Within BEEF-vdW, tetragonal BeZrHfGe3Se (P4/nmm, #129) (compare: mixture) is found to have a BEEF-vdW formation energy of -0.594 eV per atom, a formation energy uncertainty from the BEEF-vdW ensemble of 0.131 eV per atom, a spread of ΔE = E − E(competing-phase mixture) of 33 meV atom⁻¹ and an ensemble probability of stability against decomposition into its competing phases of 9 %.

tetragonal Ta4TiSi2Sb (I4/mcm, #140) (compare: mixture) was studied in BEEF-vdW, where its BEEF-vdW formation energy equals -0.464 eV per atom, its formation energy uncertainty from the BEEF-vdW ensemble equals 0.175 eV per atom, its spread of ΔE = E − E(competing-phase mixture) equals 45 meV atom⁻¹ and its ensemble probability of stability against decomposition into its competing phases equals 10 %.